At the r²SCAN level, BaCuGa3 in I4mm shows a density of states within about 0.2 eV of the Fermi level of 0.389 states/eV per atom.
At the GGA-PBEsol level, Ta3Ni4 in I4/mmm shows a density of states within about 0.2 eV of the Fermi level of 0.501 states/eV per atom.
At the vdW-DF level, SrCd5Bi4 in P-3m1 (under uniaxial strain of -0.5% in the [11-20] direction) shows a density of states within about 0.2 eV of the Fermi level of 0.267 states/eV per atom.
According to r²SCAN+rVV10, SrNi2Si2 in I4/mmm has a density of states within about 0.2 eV of the Fermi level of 0.552 states/eV per atom.
At the LDA+SOC level, YbPd2Pt in P4/mmm (remark: doubtful: the average over energy may be far from the value at the Fermi level itself, and can even change the other way) shows a density of states within about 0.2 eV of the Fermi level of 4.386 states/eV per atom.
According to LDA, Ta2GaSe2 in R-3m ((0001) plane strained biaxially by -0.75%) has a density of states within about 0.2 eV of the Fermi level of 0.441 states/eV per atom.
According to rev-vdW-DF2, TiSe2 (titanium diselenide) in P63mc (under 2 GPa) (remark: doubtful: the average over energy may be far from the value at the Fermi level itself, and can even change the other way) has a density of states within about 0.2 eV of the Fermi level of 0.357 states/eV per atom.
According to r²SCAN, Ba2GaSn2 in Cmc21 (with the lattice vectors of Ba2GaBi2) has a density of states within about 0.2 eV of the Fermi level of 0.737 states/eV per atom.
According to PBEsol+SOC, UFeGa5 in P4/mmm has a density of states within about 0.2 eV of the Fermi level of 0.948 states/eV per atom, a largest spin moment on one atom of 0.756 μB and a largest orbital moment on one atom, in size of 0.777 μB.
At the vdW-DF-cx level, La2Ag3Pd in Pmm2 shows a density of states within about 0.2 eV of the Fermi level of 0.740 states/eV per atom.
At the r²SCAN level, Fe2Rh5Pt in I4/mmm shows a density of states within about 0.2 eV of the Fermi level of 0.744 states/eV per atom, a spin polarisation near the Fermi level of -3.17 % and a largest spin moment on one atom of 3.354 μB.
At the HSE12s level, V5Se2S2 in C2/m ((001) plane strained biaxially by +3.6%, remaining dimensions unchanged) shows a density of states within about 0.2 eV of the Fermi level of 0.418 states/eV per atom, an energy relative to the unstrained cell of 35.06 meV/atom and a mean in-plane stress, positive in tension of 9.712 GPa.
According to GGA-PBEsol, Zn2LaAuTe4 in P2/m (under 1 GPa) (remark: doubtful: the cell's symmetry or starting geometry may have kept it from a lower structure) has a density of states within about 0.2 eV of the Fermi level of 0.295 states/eV per atom.
According to r²SCAN, CaIn2 in P63/mmc (+1.5% biaxial strain in the (11-20) plane) has a density of states within about 0.2 eV of the Fermi level of 0.131 states/eV per atom, an energy relative to the unstrained cell of 3.063 meV/atom and a mean in-plane stress, positive in tension of 1.228 GPa.
According to HSE06, MoP2 (molybdenum diphosphide) in Cmc21 has a density of states within about 0.2 eV of the Fermi level of 0.120 states/eV per atom.
At the WC level, AgInSeTe in R3m ((0001) plane strained biaxially by +1.2%) shows a density of states within about 0.2 eV of the Fermi level of 0.283 states/eV per atom.